Calculations on HfZrTi3N5 (Imm2) with rSCAN yield an average DOS within approximately ±0.2 eV of the Fermi level of 0.375 states/eV per atom.